Simulation summary

[r²SCAN] TlPbAlF6 (space group Imma): mh* (∥ b) = 1.4 m0, hole mass along the a-axis = 11 m0, c-axis hole effective mass = 12 m0
[r²SCAN+rVV10] BiScBr6 (space group C2): effective hole mass along a direction 7° from the a axis = 1.1 m0, mh* (∥ b) = 2.1 m0, effective mass of holes at 7° to the ab-plane normal = 2.5 m0
[r²SCAN] SrI2·2H2O (space group C2/c): c-axis hole effective mass = 0.39 m0, mh* (∥ b) = 2.4 m0, hole effective mass along a* = 16 m0
[r²SCAN] Nb2O2F3 (space group C2/c): c-axis hole effective mass = 1.1 m0, mh* (∥ b) = 1.4 m0, hole effective mass along a* = 14 m0
[r²SCAN] LiNbO2F2 (space group P21/c): mh* (∥ b) = 4.2 m0, m* of holes at 2° from the c-axis = 4.7 m0, mh* (2° from a*) = 27 m0
[r²SCAN+rVV10] LiAlBr4 (space group P-42c): mh (∥ ab) = 4.0 m0, c-axis hole effective mass = 1.7 m0
[r²SCAN+rVV10] CuHgMnSnSe4 (space group I-4): mh (∥ ab) = 0.42 m0, c-axis hole effective mass = 1.7 m0
[r²SCAN] BiMgIn2O6 (space group R3): mh (∥ ab) = 7.5 m0, c-axis hole effective mass = 31 m0
[r²SCAN+rVV10] C12H19O4P (space group P21): mh* (∥ b) = 13 m0
[r²SCAN] Cs2LiAl3F12 (space group R-3m): mh (∥ ab) = 14 m0, c-axis hole effective mass = 10 m0
[r²SCAN+U] CsFe(HPO4)F2 (space group C2221): c-axis hole effective mass = 11 m0, hole mass along the a-axis = 31 m0
[r²SCAN+rVV10] KTlCaCl4 (space group I4mm): mh (∥ ab) = 3.2 m0, c-axis hole effective mass = 4.7 m0
[r²SCAN+rVV10] GeNTe (space group Cm): mh* (∥ b) = 2.4 m0, effective hole mass along a direction 10° from the a axis = 2.6 m0, effective mass of holes at 10° to the ab-plane normal = 6.1 m0
[r²SCAN+rVV10] CsNa2Au3Sb2 (space group R-3m): mh (∥ ab) = 0.16 m0, c-axis hole effective mass = 0.82 m0
[r²SCAN] Y2Hf2O5S2 (space group I4/mmm): mh (∥ ab) = 0.55 m0
[r²SCAN] Y(CN2)F (space group Cmcm): mh* (∥ b) = 0.66 m0, c-axis hole effective mass = 0.73 m0, hole mass along the a-axis = 3.7 m0
[r²SCAN+rVV10] Ca6As2PN (space group P21/c): effective mass of holes at 2° to the ab-plane normal = 0.84 m0, mh* (∥ b) = 1.7 m0, effective hole mass along a direction 2° from the a axis = 3.2 m0
[r²SCAN+rVV10] C3H5N3S (space group P21/c): mh* (∥ b) = 2.2 m0, m* of holes at 18° from the c-axis = 19 m0
[r²SCAN+U] Pb2CoPoO6 (space group P-1): mh* (7° from b) = 1.4 m0, effective hole mass along a direction 16° from the a axis = 1.6 m0, effective mass of holes at 17° to the ab-plane normal = 9.0 m0
[r²SCAN] AcZnPa2N5 (space group I4/mcm): mh (∥ ab) = 0.72 m0, c-axis hole effective mass = 0.74 m0
[r²SCAN+rVV10] C4H3BrClN3 (space group P21/c): mh* (∥ b) = 2.3 m0, effective hole mass along a direction 23° from the a axis = 4.7 m0, mh* along [101] = 12 m0
[r²SCAN+U] La2Mo2O7 (space group Pnnm): c-axis hole effective mass = 4.3 m0, hole mass along the a-axis = 4.8 m0, mh* (∥ b) = 8.9 m0
[r²SCAN] RbTb(SeO4)2 (space group P-3): mh (∥ ab) = 8.7 m0, c-axis hole effective mass = 11 m0
[r²SCAN] Ag3ClF4 (space group Cc): effective hole mass 2° away from the [10−1] direction = 0.99 m0, mh* (∥ b) = 2.0 m0, effective mass of holes at 26° to the ab-plane normal = 7.9 m0
[r²SCAN+U] Ba3Mn2V4O14F2 (space group C2/m): mh* (∥ b) = 24 m0
[r²SCAN+rVV10] Pd2N2F3 (space group C2/m): effective hole mass along a direction 2° from the a axis = 0.64 m0, mh* (∥ b) = 14 m0, effective mass of holes at 2° to the ab-plane normal = 36 m0
[r²SCAN+rVV10] CsMgScSe3 (space group P21/m): mh* (4° from a*) = 0.61 m0, mh* (∥ b) = 1.4 m0, m* of holes at 4° from the c-axis = 2.5 m0
[r²SCAN] K2SrPa2O7 (space group I4/mmm): mh (∥ ab) = 4.2 m0, c-axis hole effective mass = 11 m0
[r²SCAN] o-HfO2 (space group Pca21): hole mass along the a-axis = 1.2 m0, c-axis hole effective mass = 2.6 m0, mh* (∥ b) = 6.6 m0
[r²SCAN] Sr2EuTaO6 (space group R-3): mh (∥ ab) = 4.7 m0, c-axis hole effective mass = 5.3 m0
[r²SCAN] HgWO3F2 (space group P21/m): hole mass along the a-axis = 2.1 m0, mh* (∥ b) = 5.9 m0, hole effective mass perpendicular to the ab plane = 12 m0
[r²SCAN+rVV10] Na3Ba3Sb2As (space group P-62m): mh (∥ ab) = 0.99 m0, c-axis hole effective mass = 0.16 m0